Computed values

| crystal | symmetry | system | method | remark | result |
|---|---|---|---|---|---|
| monoclinic ZrO2 | P21/c | Cd on Zr's site, net spin 1 μB at charge -1 and 0 μB at charge -2 | DD-r²SCAN | one charge is never the lowest (negative U); the carrier changes its orbital on the way; such barriers missed their lab check, and real ones can be far lower | classical capture barrier from the configuration-coordinate curves (electron capture at charge -1) 1.75 eV; Marcus capture barrier (electron capture at charge -1) 2.32 eV |
| VN | P6̄m2 | cadmium diffusion via vacancies, on the V sublattice, in a pair with one V vacancy | PBEsol on r²SCAN geometries | not checked against measurements; a structure wasn't relaxed in its final electronic state | solute-vacancy binding energy (positive if they attract) 0.63 eV |
| bare α-Al₂O₃(11̄02) slab | - | etch step CH3Cl(g) → CH3 (on 1 O) + Cl (on 1 Al) (CH3Cl breaking its C-Cl bond), 1.22 nm² surface cell | transition-state theory on RPBE//r²SCAN+rVV10 | not checked against measurements | log10 of the rate of crossing the barrier in s⁻¹ (from the gas at 1 Torr, per free site, 250 °C) -14.1; log10 of the rate of crossing the barrier in s⁻¹ (from the gas at 1 Torr, per free site, 600 °C) -7.5 |
| regular Si-Si bond with added H near the interface of SiO₂ on Si₀.₅Ge₀.₅(001) strained to Si | - | d_int = 1.6 Å (in Si₀.₅Ge₀.₅, from interface #1) | HSE06 hybrid DFT | one site in one model; a metastable level; its depth differs with its charge; this method missed its lab check | transition level above valence band of Si0.5Ge0.5 (+1/0) 0.39 eV; transition level above valence band of Si0.5Ge0.5 (0/-1) 0.31 eV |
| MoSSe (S-Mo-Se upward) atop MoSSe (Se-Mo-S upward) in the stacking halfway from AbA BcB to AbA CaC | - | biaxial strain of +2%, stacking sequence read from the bottom up, capital letters denote anions | HSE06-D3(BJ) on r²SCAN+rVV10 geometries | not checked against measurements; sensitive to the layer spacing, which this method didn't relax | energy relative to AbA BcB stacking 27.00 meV per unit cell |
| Ge(110), with one H on each top Ge atom | - | etch step (*Ge)(*GeH)2Ge• + COF2(g) → (*Ge)(*GeH)2GeF + COF(g) (the dangling bond taking F from COF2), 1.36 nm² cell | r²SCAN+rVV10 | its k-points omit Γ, so the gap may be too wide | lowest unoccupied level of the slab (after the step, with any gaseous product gone, relative to vacuum) -3.05 eV |
| F-43m GaAs with [Hf_Ga] = 1.4×10²¹ cm⁻³ (6.25% of Ga sites) | - | periodic dopants in charge state q = 0, undoped lattice parameters from r2SCAN, w/o SOC | HSE06 on r²SCAN geometries | not checked against measurements | calculated band gap of the undoped host 1.300 eV; calculated change in the band gap on doping (between the host-like band edges) 0.339 eV |
| amorphous ternary oxide containing gallium and zinc in a mole ratio of 5 to 1 | - | Ga atom (with a share of the trapped electrons; neighbours O at 1.84, 1.89 and 2.04 Å; H at 2.20 Å; nearest metal Ga at 2.39 Å; 1.92 Å from the defect) at an O vacancy holding one H (charge -1; as H on metal; the missing O was bonded to 3 Ga; nearest metals Ga at 1.9 Å, Ga at 2.0 Å, Ga at 2.5 Å, Ga at 2.9 Å and Zn at 3.0 Å) | r2SCAN meta-GGA | such values missed their lab check; a learned potential made the glass; metals trap two of the electrons; includes a lasting rearrangement of the glass | quadrupole coupling C_Q of ⁷¹Ga 39.1 MHz; field-gradient asymmetry η 0.61 |
| 4H-SiC | P63mc | P on Si's site next to interstitial N, in its lowest form at each charge | HSE06 hybrid DFT | not checked against measurements | change in formation energy at a hydrostatic volume change of -1.5% (charge +1, Fermi level at the valence band top) 190 meV; change in formation energy at a hydrostatic volume change of +1.5% (charge +1, Fermi level at the valence band top) -182 meV; change in formation energy at -2% biaxial strain in the (001) plane (charge +1, Fermi level at the valence band top) 595 meV; change in formation energy at +2% biaxial strain in the (001) plane (charge +1, Fermi level at the valence band top) -427 meV; change in formation energy at -1% strain under uniaxial stress along [100] in the most favourable orientation (charge +1, Fermi level at the valence band top) 55 meV; change in formation energy at +1% strain under uniaxial stress along [100] in the most favourable orientation (charge +1, Fermi level at the valence band top) -138 meV |
| amorphous ternary oxide containing gallium and zinc in a mole ratio of 1 to 2 | - | Zn atom (bonded to 4 O; 3.96 Å from the defect) at an O vacancy (charge +2; the missing O was bonded to 1 Ga and 2 Zn; nearest metals Zn at 1.7 Å, Ga at 2.6 Å, Zn at 3.1 Å, Zn at 3.2 Å and Ga at 3.3 Å) | r2SCAN meta-GGA | not checked against measurements; a learned potential made the glass; without the cell's charged background, about 0.2 eV higher per unit of positive charge; with the core hole its sign may differ | initial-state Zn 1s binding-energy shift (relative to its element's mean in the defect-free film) -0.24 eV; initial-state Zn 1s binding-energy shift (relative to the same atom without the defect) -0.05 eV |
| interstitial H near the interface of amorphous Al2O3 on bixbyite In2O3(001) | - | 1.2 Å into the amorphous Al2O3 from interface 1, bonded to 1 O at charge +1, bonded to 2 In at charge -1 | r2SCAN meta-GGA | one site in one model; its depth differs with its charge; the same calculation in HSE06 missed its lab check | effective correlation energy U (charge 0) -3.79 eV |
| amorphous In-Ga-Zn-O (In:Ga:Zn = 3:1:2) | - | Ga atom (with a share of the trapped electrons; neighbours O at 1.90, 1.94 and 1.95 Å; nearest metal Zn at 2.49 Å; 1.61 Å from the defect) at an O vacancy with one H 3.6 Å away (charge -1; as H on metal; the missing O was bonded to 3 In and 1 Ga; the metals nearest to the vacant site are Zn at 1.5 Å, Ga at 1.6 Å, In at 2.5 Å, Zn at 2.8 Å and Zn at 3.5 Å) | LAK on r²SCAN geometries | such values missed their lab check; a learned potential made the glass; it may ionize in a larger cell; metals trap two of the electrons, and in HSE06 such forms are almost never as stable as charge +1 | quadrupole coupling C_Q of ⁷¹Ga -19.1 MHz; field-gradient asymmetry η 0.39 |
| ZnInGaO₄ | R3m | erbium on the indium site, ordered model, q = 0, defect density 1e20 cm⁻³, orientational average | r²SCAN + T-matrix and Boltzmann transport | this method missed its lab check; the real, disordered material conducts heat much less well; probably a little high, from the phonon mesh | reduction of the lattice thermal conductivity at 300 K 10 % |
| Al_5/TiO₂(110) (rutile, clean surface) | - | unreacted adsorbed state | DFT (PBEsol) | the same calculation in r2SCAN+rVV10 missed its lab check; an atom lies within the surface; the lowest form lies wholly beneath the top layer; the two forms lie at unlike depths, so it's no preference of shape; depends on the slab's thickness | energy of the heaped or upright form less the flat-lying form 3.48 eV |
| bare monoclinic HfO2(001) | - | C atom (in C3H7O; bonded to H, O and 2 C) of reacted iPrOH (split into C3H7O (on Hf) and H (on O)), coverage 0.95 per nm² | PBEsol ΔSCF on r²SCAN+rVV10 geometries | its lab check passed, but had no case like this; the surface is metastable, as it has a lower form; other products may be lower | core-level C 1s binding energy (from the vacuum level of the adsorbate-free surface, calibrated to one measured line) 291.83 eV |
| gas-phase addition WO2Cl2 + SiH3N(CH3)2 → WO(N(CH3)2)(SiH3O)Cl2 | - | - | ωB97X-D3(BJ) | - | Hirshfeld charge on the W in the product 0.75 e; Hirshfeld charge on the Si in the product 0.37 e |